Calculated properties

Task: estimate the DFT-PBEsol result for Sn3InO (Cmcm).
Answer: enthalpy of formation -0.32 eV/atom

Task: estimate the EV93 result for GdNi₂P₂ (#139) (uniaxially strained by +0.8% along [100]).
Answer: DOS near E_F (about ±0.2 eV) 0.335 states/eV per atom, DOS spin polarization near E_F 0.20 % and largest atomic spin magnetic moment 6.742 μ_B

Task: estimate the DFT (r2SCAN) result for Zr₂MnRh (#65).
Answer: enthalpy of formation -0.43 eV/atom

Task: estimate the r2SCAN+rVV10 result for a 2D form of Mo₂S₂SeTe (biaxially strained in plane by +1.6%).
Answer: hole eff. mass (directional harmonic avg.) 4.111 mₑ